Calculated properties

compound & symmetry & case & theory & remark & result \\
\hline
W in place of one Ru atom 4.2 Å below the Ru/Si-terminated CsCl-type RuSi(110) surface & - & - & rev-vdW-DF2 & - & height of W above the clean surface's top atoms -4.15 Å; displacement of W from the lattice site 0.09 Å; distance from W to the nearest Si 2.55 Å; distance from W to the nearest Ru 2.96 Å; Bader charge of W 0.03 e; largest displacement of a host atom 0.12 Å \\
gas-phase reaction [Mo(OH)5]2 → 2 Mo(OH)5 & - & - & a collision-limit estimate on ωB97M-V//PBE0-D3(BJ) & not checked against measurements; a ground state's spin is unsure; at the collision or kT/h limit & log10 of an upper bound on the high-pressure rate constant in s⁻¹ (300 °C) 13.1 \\
bare Pt(111) & - & ordered monolayer of the thiol C18H38S (R-SH → RS* + ½ H2, R = octadecyl), 4.28 molecules per nm², 2 per cell & rev-vdW-DF2 & - & number of gauche bonds in the tails 0 per cell; mean number of bonds to the surface 2 per molecule; mean bond length from the molecule's S to the surface's Pt 2.32 Å \\
PtAl & No. 198 & V_{Pt} defect & r2SCAN & this method missed its lab check on diffusion in compounds & effective formation energy (stoichiometric crystal at 300 °C) 1.56 eV \\
nitrogen-on-oxygen substitutional defect in amorphous indium-gallium-zinc oxide (In:Ga:Zn molar ratio of 1:1:2) & - & at an O site originally bonded to In at 2.04 Å, Zn at 2.07 Å, Zn at 2.10 Å, In at 2.17 Å & HSE06 & a learned potential made the glass; not checked against measurements, and a related check on crystals missed; the RPA puts such levels lower in energy; one site in one model & transition level below conduction band (+1/-1) 0.80 eV \\
interstitial H in amorphous In-Zn oxide (In:Zn = 2:1) & - & 168-atom sample no. 4 & HSE06 & a learned potential made the glass; not checked against measurements; the RPA puts such levels lower in energy & transition level below conduction band (+1/-1, between each charge's most stable site, counting only the hydride at -1) -1.17 eV; transition level below conduction band (+1/-1, between each charge's most stable site) -0.94 eV \\
metathesis reaction TaBr5 + AlCl3 → TaBr4Cl + AlBrCl2 in the gas phase & - & - & collision-limit rate theory on PBE0-D3(BJ)//ωB97X-D3(BJ) & not checked against measurements; no saddle was found, and the real rate may be far lower & log10 of an upper bound on the rate constant in cm³ molecule⁻¹ s⁻¹ (100 °C, high-pressure limit) -9.7; log10 of an upper bound on the rate constant in cm³ molecule⁻¹ s⁻¹ (200 °C, high-pressure limit) -9.7; log10 of an upper bound on the rate constant in cm³ molecule⁻¹ s⁻¹ (300 °C, high-pressure limit) -9.6; log10 of an upper bound on the rate constant in cm³ molecule⁻¹ s⁻¹ (400 °C, high-pressure limit) -9.6 \\
free-standing (010) slab of polar orthorhombic (Pca21) Hf0.5Zr0.5O2 with 2 cation layers & - & polar axis c, Hf and Zr in alternate planes, bare & r2SCAN+rVV10 & not checked against measurements; the film left that phase as it relaxed, and what it became depends on the search & mean bond length in cation layer 1 (counted from the surface, mean of both faces) 2.065 Å \\
Cu(111) with adsorbed CH3C(CH3)NC(CH3)N & - & - & RPBE//rev-vdW-DF2 & the same calculation in rev-vdW-DF2 missed its lab check & formation energy (against CH4(g), NH3(g) and H2(g)) 7.19 eV \\
reaction WOF4* + Si* → WOF3* + SiF* on Si-terminated tetragonal WSi2(112) & - & - & harmonic transition-state theory on optB88-vdW//rev-vdW-DF2 & the same calculation in rev-vdW-DF2 missed its lab check on barriers; the surface itself rearranges & log10 of the backward rate constant in s⁻¹ (300 °C, per site at unit coverages) -4.0 \\
gaseous TiFCl2 & - & name: dichlorofluorotitanium & ωB97M-V//ωB97X-D3(BJ) & - & vertical ionization energy 9.59 eV \\
Cu(111) (clean) vs. a-HfO2 (6.7 OH nm⁻²) & - & initial uptake of tetrakis(tert-butoxo)hafnium after the inhibitor acetylacetone (enol) (100 Pa; a layer with a one-molecule gap in each cell wherever it stays), precursor at 10 Pa & transition-state theory on r2SCAN+rVV10 (no better than guessing on published processes) & this method missed its lab check on sticking probabilities; first steps on ideal surfaces, not a film's selectivity; one patch of a glass that a learned potential made; the limits are for a further step that takes 1 s or no time; this approach missed its lab check on selectivity; uptake on Cu(111) may be too high; uptake on HfO2 is rough & lower limit of log10 of the uptake rate on Cu(111) over that on HfO2 (150 °C) 10.9; lower limit of log10 of the uptake rate on Cu(111) over that on HfO2 (250 °C) 10.3; lower limit of log10 of the uptake rate on Cu(111) over that on HfO2 (350 °C) 9.1; upper limit of log10 of the uptake rate on Cu(111) over that on HfO2 (150 °C) 19.5; upper limit of log10 of the uptake rate on Cu(111) over that on HfO2 (250 °C) 16.5; upper limit of log10 of the uptake rate on Cu(111) over that on HfO2 (350 °C) 14.5 \\
β-gallium sesquioxide & - & C_{O}–Si_{Ga} complex, in its lowest form at each charge & HSE06 & the supercell may bias an open shell's anisotropy; not checked against measurements & lowest principal value of the elastic dipole (positive if it expands the crystal) (charge 0) -4.7 eV; middle principal value of the elastic dipole (positive if it expands the crystal) (charge 0) 0.3 eV; highest principal value of the elastic dipole (positive if it expands the crystal) (charge 0) 3.7 eV \\
surface decomposition of TiCl2* to TiCl* + Cl* on the Al termination of Al3Ti(110) & - & - & rev-vdW-DF2 & - & Ti-Cl distance in the transition state (breaking bond) 3.15 Å; magnitude of the transition state's imaginary frequency (rigid slab) 88 cm-1; net Bader charge on the adsorbate in the transition state -0.38 e; zero-point correction to the forward barrier -0.01 eV \\
indium mononitride & No. 186 & N-site Ge at an IDB* on the (10-10) plane, charge -1 & PBEsol on r2SCAN geometries & not checked against measurements & segregation energy (on the site nearest the fault plane, negative if bound) 0.108 eV; segregation energy (on the lowest site near the fault, negative if bound) -0.005 eV \\
dissociative electron attachment to gas-phase SeCl(SH) producing SeCl⁻ and SH & - & - & CCSD(T)//ωB97X-D3(BJ) & not checked against measurements & thermochemical threshold energy at 0 K -0.09 eV \\
gas-phase DI channel e⁻ + TaBr2 → 2e⁻ + TaBr⁺ + Br & - & - & CCSD(T)//ωB97X-D3(BJ) & not checked against measurements; a ground state's spin is unsure & thermochemical threshold energy at 0 K 11.82 eV \\
wurtzite BeO & P63mc & P on O's site, charge -1, no free-carrier scattering, 1e20 defects/cm³, averaged over directions & r2SCAN + T-matrix and Boltzmann transport & this method missed its lab check on dopants that give free carriers; the change in the bonds probably reaches beyond the atoms calculated & lattice thermal conductivity at 300 K (with only the defect's mass change) 257 W/(m K) \\
a Si dangling bond (backed by three N) with added O near the interface of SiO2 on Si3N4 & - & 2.0 Å into the amorphous Si3N4 from interface 1 & HSE06 & one site in one model; the site was built around H, so may be tight; a lower structure may be missing; the defect moves or rebonds away from this site; not checked against measurements & passivation reaction energy (negative if exothermic) exchanging atoms with O2 molecules (Fermi level at mid-gap of amorphous Si3N4) -3.96 eV; passivation reaction energy (negative if exothermic) from H2O, releasing H2 (Fermi level at mid-gap of amorphous Si3N4) -1.34 eV \\
thermal (plasma-free) ALD of Mo on Mo(110), Mo(PF3)6 + CH3OH chemistry & - & doses: 10 Pa for 2 s then 100 Pa for 10 s, with 5 s purges & a mean-field microkinetic model on rev-vdW-DF2 (worse than guessing on published processes) & this model missed its lab check; saturation is unsure, as dense layers rebuild the surface; no growth of Mo, with solid C favoured; that may be false, as this functional puts deposition too far uphill & net Mo growth per cycle (200 °C) 0.00 atoms/nm²; net Mo growth per cycle (300 °C) 0.00 atoms/nm²; net Mo growth per cycle (400 °C) 0.00 atoms/nm² \\
α-quartz silicon(IV) oxide & - & Ag_{i} defect, charge +2, spin 1/2, about C2 symmetry, nucleus: Si with 4 O at 1.58 to 1.69 Å, 2.89 Å from the atom with the most spin, mean of 2 alike & r2SCAN on HSE06 geometries & the isotropic part lacks core polarization & isotropic ²⁹Si hyperfine coupling a 6.49 MHz; axial ²⁹Si hyperfine coupling b (A∥ = a + 2b) 0.38 MHz \\
TiAl & P4/mmm & F trapped at a vacancy of Ti, F next to 4 Ti, one Al atom moved from its own site to a site of Ti & RPBE on rescaled r2SCAN geometries & not checked against measurements; run without spin, though r2SCAN would give the crystal moments & binding energy of interstitial F to the vacancy (positive if they attract, without zero-point energy) 1.09 eV; binding energy of interstitial F to the vacancy (positive if they attract, with zero-point energy from r2SCAN) 1.10 eV \\
the gas-phase dissociative ionization e⁻ + GaCpCl2 → GaCpCl + Cl⁺ + 2 e⁻ & - & - & ωB97M-V//ωB97X-D3(BJ) & not checked against measurements & thermochemical threshold energy at 0 K 17.08 eV \\
the aqueous reaction HF + Al(OH)2(OAlF2(H2O))(H2O) → AlF3(H2O) + Al(OH)3(H2O) & - & undissociated molecules at 1 mol/L in pure water, no explicit solvent & r2SCAN-D4/SMD//B3LYP-D4 & checked against only a few measurements; the continuum hydrates HF too weakly & Gibbs energy of reaction at 25 °C -12.7 kJ/mol \\
product complex of the gas-phase silylation Al(CH3CH(CH3)O)(CH3)2 + SiH4 → Al(SiH3)(CH3)2 + CH3CH(CH3)OH & - & singlet & ωB97M-V//ωB97X-D3(BJ) & not checked against measurements & enthalpy at 298 K relative to the separated reactants 52.4 kJ/mol \\
TiCl4/Cu2O(111), clean surface & - & coverage 0.81 per nm², intact & r2SCAN+rVV10 & distant slab atoms move, so it may depend on the cell's size; the surface is metastable, as it has a lower form & net Bader charge on the adsorbate -0.23 e; vacuum level shift on adsorption 0.32 eV \\
AlN (wurtzite), Ca content 25% and Zr content 25% of cation sites & - & stress-free, one quasi-random Al24Ca12Zr12N48 cell, single domain & r2SCAN+rVV10 & not checked against measurements & elastic constant C11 217 GPa; elastic constant C12 128 GPa; elastic constant C13 102 GPa; elastic constant C33 140 GPa; elastic constant C44 76 GPa \\
gas-phase reaction Ru(C2H5)Cp(CO)2 + cyclo[OSiH2OSiH2OSiH2OSiH2] → Ru(OSiH2OSiH2OSiH2OSiH2CH2CH3)Cp(CO)2 & - & second reactant: a molecular model of a siloxane ring of four Si; surface modeled: silica & ωB97X-D3(BJ) & - & activation entropy at 298 K and 1 bar (from separated reactants, singlet path) -211.3 J/(mol K); zero-point contribution to the activation enthalpy (from separated reactants, singlet path) -3.3 kJ/mol \\
InGaZnO4 & P2/m & Pt on Ga's site, Ga and Zn ordered in rows, charge -1, atom: Zn with 5 O at 1.89 to 2.45 Å, 3.7 Å from the defect & r2SCAN & - & Bader charge of Zn (ground state) 1.32 e; change in the Bader charge of Zn (from the perfect crystal) -0.01 e \\
monoclinic (P21/c) Hf0.5Zr0.5O2 & - & clamped to the polar phase's (001) plane at -2% biaxial strain, in its own lowest orientation, one quasi-random Hf16Zr16O64 cell & HSE06 on r2SCAN+rVV10 geometries & not checked against measurements & highest filled level relative to the polar Pca21 film's (aligned at the anions) -0.10 eV; lowest empty level relative to the polar Pca21 film's (aligned at the anions) -0.33 eV \\
Y-doped wurtzite GaN with Y on 50% of cation sites & - & stress-free, one quasi-random Ga24Y24N48 cell & r2SCAN+rVV10 & not checked against measurements & electromechanical coupling kt² 20.2 % \\
amorphous In2O3 (a-In2O3) & - & In atom (bonded to 5 O at 2.06 to 2.22 Å) (the higher in coupling of 2 such), defect-free, quenched sample 3 & r2SCAN & such values missed their lab check, which had only other elements; a learned potential made the glass & quadrupole coupling C_Q of ¹¹⁵In 328 MHz; field-gradient asymmetry η 0.43 \\